{"formula": "amorphous InGaZnO4 of low density (5.24 g/cm³)", "case": "O atom (neighbours Zn at 1.99 Å (which has 4 O), In at 2.14 Å (4 O), In at 2.16 Å (4 O), In at 2.38 Å (6 O); 2.74 Å from the defect) at an O vacancy (charge +1; the missing O was bonded to 2 In and 2 Zn; nearest metals In at 2.2 Å, Zn at 2.4 Å, In at 2.5 Å, Zn at 2.6 Å and Ga at 3.7 Å)", "xc": "HSE06 on r2SCAN geometries", "remark": "a learned potential made the glass; this form is never the stable one in HSE06", "site-projected s spin magnetisation (PAW sphere) [electrons]": 0.008, "on-site p spin magnetisation within the PAW radius [electrons]": 0.041}